Calculated properties

Compound  Space group  Case  Functional  Result
Sn₃SSe₅  R3, rhombohedral  +3.6% shear strain between [1-100] and [11-20]  rVV10  lowest zone-center optical phonon frequency (negative if imaginary) 54.33 cm⁻¹
K₂InBiCl₆  R3, rhombohedral  -  r2SCAN meta-GGA  lowest zone-center optical phonon frequency (negative if imaginary) 47.45 cm⁻¹; one-third of the trace of the high-frequency dielectric tensor 3.389; zero-frequency electronic refractive index (directional average) 1.841
Na₂Se  Fdd2, orthorhombic  -  DFT (PBEsol)  lowest zone-center optical phonon frequency (negative if imaginary) 21.81 cm⁻¹; one-third of the trace of the high-frequency dielectric tensor 4.402; zero-frequency electronic refractive index (directional average) 2.098
Be₂CdHgSe₄  I4̄, tetragonal  -  PBEsol+SOC  lowest zone-center optical phonon frequency (negative if imaginary) 46.15 cm⁻¹